formula; symmetry; method; K0 [GPa]
tetragonal yttrium indium nitride Y7InN7; P4/mmm; r2SCAN; 128
rhombohedral lutetium indium oxide LuIn3O6; R3; r2SCAN; 172
monoclinic cesium lanthanum oxide CsLa18O27; C2/m; r2SCAN; 44
tetragonal copper technetium oxide CuTcO4; I-4; r2SCAN; 3
triclinic yttrium bismuth indium oxide Y2BiInO7; P-1; r2SCAN; 157
tetragonal CsHf6Si10Te2; P-4m2; r2SCAN; 94
Cs2As6Te; P-1; r²SCAN+rVV10; 12
monoclinic ClF2Pr; P21/m; r2SCAN; 49
trigonal barium protactinium oxide BaPa2O6; P-31m; r2SCAN; 75
rhombohedral thallium bismuth selenide Tl3BiSe3; R3m; r2SCAN; 17
hexagonal BaCuGa intermetallic; P63/mmc; r2SCAN; 42
Cd30SnSe21S11; Cm; r²SCAN+rVV10; 50